Si (Fd3̄m), Si primary knock-on atom (PKA), bonded to 4 Si, 144-atom cell at 0 K, kicked along [0.78 0.26 1], 25° from pointing at a bonded neighbour, on a line that passes 0.9 Å from the Si atom 3.7 Å ahead, one trajectory after a recoil of 20.6 eV by r2SCAN molecular dynamics → ΔE_pot at 3.82 fs (relative to the pristine crystal) 1.74 eV, ΔE_pot at 4.81 fs (relative to the pristine crystal) 2.85 eV, ΔE_pot at 8.03 fs (relative to the pristine crystal) 7.47 eV, ΔE_pot at 12.1 fs (relative to the pristine crystal) 7.99 eV, ΔE_pot at 16.85 fs (relative to the pristine crystal) 5.21 eV, ΔE_pot at 24.37 fs (relative to the pristine crystal) 6.99 eV
Si₃N₄, N primary knock-on atom (PKA), β-Si3N4 structure, off the threefold axes, bonded to 3 Si, 182-atom cell at 0 K, kicked about 3° off the line of one of its bonds, away from that neighbour, 54° from pointing at a bonded neighbour, 93° from the c axis, on a line that passes 0.2 Å from the N atom 4.2 Å ahead, one trajectory after a recoil of 20.6 eV by r2SCAN molecular dynamics → ΔE_pot at 25.78 fs (relative to the pristine crystal) 15.75 eV, ΔE_pot at 38.85 fs (relative to the pristine crystal) 15.83 eV, ΔE_pot at 59.57 fs (relative to the pristine crystal) 15.13 eV, ΔE_pot at 87.08 fs (relative to the pristine crystal) 15.91 eV, ΔE_pot at 132.52 fs (relative to the pristine crystal) 14.41 eV, ΔE_pot at 195.56 fs (relative to the pristine crystal) 14.26 eV
Ge (Fd3̄m), Ge primary knock-on atom (PKA), bonded to 4 Ge, 144-atom cell at 0 K, kicked along [-1 -0.32 -0.49], 54° from pointing at a bonded neighbour, on a line that passes 0.6 Å from the Ge atom 4.7 Å ahead, one trajectory after a recoil of 14.3 eV by r2SCAN (remark: not checked against measurements) → trajectory's peak potential energy above that of the defect-free crystal 12.05 eV
Al2O3, recoiling Al atom, corundum structure, bonded to 6 O, 190-atom cell at 0 K, kicked along [1 -0.12 -0.88 -0.05], 38° from pointing at a bonded neighbour, on a line that passes 0.8 Å from the Al atom 2.7 Å ahead, one trajectory after a recoil of 81 eV by RPBE on r2SCAN geometries (remark: not checked against measurements) → trajectory's peak potential energy above that of the defect-free crystal 54.88 eV
SiGe (F-43m), recoiling Ge atom, bonded to 4 Si, 144-atom cell at 0 K, kicked along [-0.08 -1 -0.75], 33° from pointing at a bonded neighbour, on a line that passes 0.6 Å from the Ge atom 3.9 Å ahead, one trajectory after a recoil of 17.2 eV by r2SCAN (remark: not checked against measurements) → trajectory's peak potential energy above that of the defect-free crystal 14.32 eV
SiO₂, O primary knock-on atom (PKA), α-quartz structure, bonded to 2 Si, 180-atom cell at 0 K, kicked about 3° off [000-1], 45° from pointing at a bonded neighbour, on a line that passes 1.2 Å from the Si atom 1.1 Å ahead, one trajectory after a recoil of 20.6 eV by r2SCAN molecular dynamics → ΔE_pot at 28.74 fs (relative to the pristine crystal) 14.09 eV, ΔE_pot at 43.43 fs (relative to the pristine crystal) 15.76 eV, ΔE_pot at 61.92 fs (relative to the pristine crystal) 16.54 eV, ΔE_pot at 95.67 fs (relative to the pristine crystal) 13.96 eV, ΔE_pot at 140.51 fs (relative to the pristine crystal) 14.35 eV, ΔE_pot at 207.79 fs (relative to the pristine crystal) 13.23 eV